Q: What does HSE06 give for La1 N2 O1 Ta1 (space group Fmmm)?
A: The optical dielectric constant is 8.77, the refr. index is 2.96, the optical anisotropy Δn is 0.540, the sub-gap reflectivity R is 0.245 and the electronic polarizability α$_e$ is 11.3 Å³ per formula unit.

Task: estimate the HSE06 result for C2 Ca1 Cr1 O6 (space group P$\bar{1}$).
Answer: optical dielectric constant 2.86, refr. index 1.69, optical anisotropy Δn 0.211, sub-gap reflectivity R 0.066 and electronic polarizability α$_e$ 10.3 Å³ per formula unit

Task: estimate the r2SCAN and r2SCAN+rVV10 result for F1 H4 Li1 N1 O3 P1 (space group P2$_1$/c).
Answer: optical dielectric constant 2.32, ionic dielectric constant ε$_{ion}$ 3.22, refr. index 1.52, optical anisotropy Δn 0.035, sub-gap reflectivity R 0.043 and electronic polarizability α$_e$ 6.95 Å³ per formula unit

Task: estimate the r2SCAN result for Na$_2$PtS$_2$ (sodium platinum sulfide) (space group Cmc2$_1$).
Answer: optical dielectric constant 5.69, ionic dielectric constant ε$_{ion}$ 4.84, refr. index 2.38, optical anisotropy Δn 0.812, sub-gap reflectivity R 0.167 and electronic polarizability α$_e$ 14.6 Å³ per formula unit

Q: What does HSE06 give for C$_4$H$_4$MnN$_8$O$_2$ (space group P2$_1$/c)?
A: The optical dielectric constant is 3.63, the refr. index is 1.91, the optical anisotropy Δn is 0.555, the sub-gap reflectivity R is 0.097 and the electronic polarizability α$_e$ is 22.1 Å³ per formula unit.

Q: What does PBEsol+U give for AgTeO4 (space group P21/c)?
A: The optical dielectric constant is 11.1, the ionic dielectric constant ε$_{ion}$ is 8.99, the refr. index is 3.33, the optical anisotropy Δn is 0.858, the sub-gap reflectivity R is 0.290 and the electronic polarizability α$_e$ is 13.2 Å³ per formula unit.

Task: estimate the r2SCAN result for Na5TbMo4O16 (space group I41/a).
Answer: optical dielectric constant 3.13, ionic dielectric constant ε$_{ion}$ 4.50, refr. index 1.77, optical anisotropy Δn 0.015, sub-gap reflectivity R 0.077 and electronic polarizability α$_e$ 36.5 Å³ per formula unit

Q: What does r2SCAN and HSE06 give for Fe1 K2 P2 S6 (space group P2$_1$/c)?
A: The optical dielectric constant is 4.00, the ionic dielectric constant ε$_{ion}$ is 4.78, the refr. index is 2.00, the optical anisotropy Δn is 0.333, the sub-gap reflectivity R is 0.111 and the electronic polarizability α$_e$ is 32.3 Å³ per formula unit.

Q: What does r2SCAN and r2SCAN+rVV10 give for CaAl2Se4 (space group Cccm)?
A: The optical dielectric constant is 5.38, the ionic dielectric constant ε$_{ion}$ is 5.15, the refr. index is 2.32, the optical anisotropy Δn is 0.159, the sub-gap reflectivity R is 0.158 and the electronic polarizability α$_e$ is 24.7 Å³ per formula unit.

Q: What does HSE06 give for BaReH9 (space group P63/mmc)?
A: The optical dielectric constant is 3.53, the refr. index is 1.88, the optical anisotropy Δn is 0.060, the sub-gap reflectivity R is 0.093 and the electronic polarizability α$_e$ is 12.4 Å³ per formula unit.

Task: estimate the HSE06 result for YBiS$_3$ (yttrium bismuth sulfide) (space group P2$_1$/m).
Answer: optical dielectric constant 6.82, refr. index 2.61, optical anisotropy Δn 0.489, sub-gap reflectivity R 0.199 and electronic polarizability α$_e$ 20.3 Å³ per formula unit

Task: estimate the r2SCAN result for MoO3 (space group P63/m).
Answer: optical dielectric constant 3.67, ionic dielectric constant ε$_{ion}$ 6.47, refr. index 1.92, optical anisotropy Δn 0.233, sub-gap reflectivity R 0.099 and electronic polarizability α$_e$ 6.92 Å³ per formula unit
Experiment gives MoO3 (Pnma) an electronic permittivity of 5.31 and a refractive index of 2.3.

Q: What does r2SCAN give for SrSnWO$_6$ (strontium tin tungsten oxide) (space group P$\bar{3}$1c)?
A: The optical dielectric constant is 3.86, the ionic dielectric constant ε$_{ion}$ is 12.0, the refr. index is 1.97, the optical anisotropy Δn is 0.300, the sub-gap reflectivity R is 0.106 and the electronic polarizability α$_e$ is 15.2 Å³ per formula unit.

Task: estimate the r2SCAN+U and HSE06 result for Mg$_2$Mn$_3$O$_8$ (magnesium manganese oxide) (space group C2/m).
Answer: optical dielectric constant 5.02, ionic dielectric constant ε$_{ion}$ 7.68, refr. index 2.24, optical anisotropy Δn 0.504, sub-gap reflectivity R 0.146 and electronic polarizability α$_e$ 18.0 Å³ per formula unit

Task: estimate the r2SCAN result for Ag3Bi3SnS8 (space group R-3m).
Answer: optical dielectric constant 12.5, ionic dielectric constant ε$_{ion}$ 46.1, refr. index 3.54, optical anisotropy Δn 0.603, sub-gap reflectivity R 0.313 and electronic polarizability α$_e$ 66.2 Å³ per formula unit

Q: What does HSE06 give for Mo1 O12 P4 (space group P$\bar{1}$)?
A: The optical dielectric constant is 2.85, the refr. index is 1.69, the optical anisotropy Δn is 0.094, the sub-gap reflectivity R is 0.065 and the electronic polarizability α$_e$ is 20.1 Å³ per formula unit.

Q: What does HSE06 give for B2 Ba1 H11 N1 (space group Pnma)?
A: The optical dielectric constant is 2.59, the refr. index is 1.61, the optical anisotropy Δn is 0.013, the sub-gap reflectivity R is 0.054 and the electronic polarizability α$_e$ is 12.1 Å³ per formula unit.

Q: What does HSE06 give for orthorhombic NaNH$_2$?
A: The optical dielectric constant is 2.29, the refr. index is 1.51, the optical anisotropy Δn is 0.100, the sub-gap reflectivity R is 0.042 and the electronic polarizability α$_e$ is 3.24 Å³ per formula unit.

Q: What does r2SCAN give for O4 S3 Y4 (space group Amm2)?
A: The optical dielectric constant is 5.47, the ionic dielectric constant ε$_{ion}$ is 11.2, the refr. index is 2.34, the optical anisotropy Δn is 0.550, the sub-gap reflectivity R is 0.161 and the electronic polarizability α$_e$ is 26.6 Å³ per formula unit.

Task: estimate the HSE06 result for YCoB$_2$ (yttrium cobalt boride) (space group Pnma).
Answer: optical dielectric constant 25.6, refr. index 5.06, optical anisotropy Δn 0.536, sub-gap reflectivity R 0.449 and electronic polarizability α$_e$ 9.77 Å³ per formula unit

Task: estimate the r2SCAN and r2SCAN+rVV10 result for Hf$_3$TiS$_8$ (hafnium titanium sulfide) (space group R$\bar{3}$m).
Answer: optical dielectric constant 8.60, ionic dielectric constant ε$_{ion}$ 43.3, refr. index 2.93, optical anisotropy Δn 1.058, sub-gap reflectivity R 0.242 and electronic polarizability α$_e$ 45.6 Å³ per formula unit

Task: estimate the HSE06 result for La1 Mo1 O8 P2 (space group P$\bar{3}$m1).
Answer: optical dielectric constant 3.17, refr. index 1.78, optical anisotropy Δn 0.031, sub-gap reflectivity R 0.079 and electronic polarizability α$_e$ 16.2 Å³ per formula unit

Q: What does HSE06 give for As4 S15 Sr9 (space group R3m)?
A: The optical dielectric constant is 4.91, the refr. index is 2.22, the optical anisotropy Δn is 0.037, the sub-gap reflectivity R is 0.143 and the electronic polarizability α$_e$ is 97.0 Å³ per formula unit.

Task: estimate the HSE06 result for Al(OH)$_2$Cl·2H$_2$O (space group C2/c).
Answer: optical dielectric constant 2.26, refr. index 1.50, optical anisotropy Δn 0.043, sub-gap reflectivity R 0.041 and electronic polarizability α$_e$ 8.58 Å³ per formula unit